DFT results

At the r²SCAN+rVV10 on r²SCAN geometries level, one impact of a neutral 25 eV Ne atom on p(2×2)-reconstructed clean Si(100) with buckled dimers (incidence: normal, aim offset: 0.1 Å from the highest Si, impact parameters: 0.10 Å (Si, top) and 1.82 Å (Si, 1.4 Å below top), slab: 0 K) (remark: not checked against measurements; the slab is thin for this impact; not converged with the k-mesh; one trajectory, not a mean) shows a reaction energy for initial slab + free projectile → relaxed slab + outgoing species at rest of 5.62 eV. At the r²SCAN+rVV10 on r²SCAN geometries level, one impact of a neutral 15 eV Ar atom on GaN(0001) covered with ¾ Cl per top-layer Ga (normal incidence, aimed 0.1 Å from the highest Ga atom, on a line passing 1.78 Å from an Cl 1.8 Å above the top and 1.85 Å from an Cl 1.8 Å above the top, slab at 0 K) (remark: not checked against measurements; one trajectory, not a mean; too near zero to tell its sign) shows a reaction energy for initial slab + free projectile → relaxed slab + outgoing species at rest of 0.01 eV. According to DFT-r2SCAN, one impact of a neutral 50 eV Ar atom on β-Si3N4(0001) with 6.0 F and 6.0 NH per nm² (incident along the normal, aimed at a point 0.1 Å from the highest Si atom, on a line that passes 0.93 Å from F 1.1 Å above the top and 0.10 Å from Si 0.1 Å below the top, slab at 0 K) (remark: not checked against measurements; one trajectory, not a mean) has a reaction energy for initial slab + free projectile → relaxed slab + outgoing species at rest of 4.19 eV. According to RPBE on r²SCAN geometries, one impact of a neutral 50 eV Kr atom on HfO2(-111) (monoclinic, fluorinated, 18.3 F/nm²) (θ = 0°, impact point 0.1 Å from the uppermost Hf atom, impact parameter 0.54 Å to an F at +1.8 Å and 0.10 Å to an Hf at 0 Å relative to the top, Ts = 0 K) (remark: not checked against measurements; one trajectory, not a mean) has a reaction energy for initial slab + free projectile → relaxed slab + outgoing species at rest of 7.36 eV. According to r²SCAN+rVV10 on r²SCAN geometries, one impact of a neutral 50 eV Ar atom on α-quartz SiO2(0001) with 9.7 geminal silanols per nm², after 9.7 exchanges per nm² of OH for F (incident along the normal, on a line that passes 1.19 Å from F 1.3 Å above the top and 1.39 Å from Si at the top, slab at 0 K) (remark: not checked against measurements; one trajectory, not a mean) has a reaction energy for initial slab + free projectile → relaxed slab + outgoing species at rest of 4.00 eV.